O/Co(1 ML)/Ni(111) (ε = +3%) by RPA (VASP, k points: 12) -> ΔE_ads(O, θ = 1/4 ML) -2.44 eV, differential adsorption energy of oxygen on going from 1/4 to 1/2 monolayer -1.63 eV
chemisorbed oxygen on Ir(111) with +4% lattice strain by r2SCAN (VASP, four layers) -> ΔE_ads(O, θ = 1/4 ML) -2.15 eV, differential adsorption energy of oxygen on going from 1/4 to 1/2 monolayer -1.54 eV, incremental adsorption energy of O from 1/2 to 1 ML coverage -1.03 eV